Calculated properties

According to ωB97M-V//r2SCAN+rVV10, AlMe2Cl adsorbed on α-cristobalite SiO2(101) with 2.4 OSiMe3 and 2.4 OH per nm² (molecularly adsorbed at 0.61 per nm²) (remark: not checked against measurements; distant slab atoms move, so it may depend on the cell's size; one of several forms of this termination; counts from the monomer, though the vapour can be largely dimers) has an adsorption energy (negative if bound) of -1.30 eV.